First-principles data

In₃GaP₂Sb₂ in R3m, neutral In monovacancy (V_In) (next to 4 P), supercell size: 32 atoms by DFT-r2SCAN => average nearest-neighbor outward relaxation at the defect site -0.107 Å, max. displacement of host atoms 0.247 Å
TiNb4TaC6 in P1, neutral Nb vacancy (site 1 of 4), 36-atom cell by DFT-r2SCAN => average nearest-neighbor outward relaxation at the defect site 0.043 Å, max. displacement of host atoms 0.136 Å
La₂Zn₄InGa₃ in P4̄m2, neutral Zn monovacancy (V_Zn) (site 1 of 3), supercell size: 30 atoms by DFT-r2SCAN => average nearest-neighbor outward relaxation at the defect site -0.089 Å, max. displacement of host atoms 0.107 Å
Cr₂FeAl in F4̄3m, neutral Cr monovacancy (V_Cr) (next to 4 Cr and 4 Fe), supercell size: 32 atoms by DFT-PBEsol (remark: doubtful) => average nearest-neighbor outward relaxation at the defect site -0.019 Å, max. displacement of host atoms 0.066 Å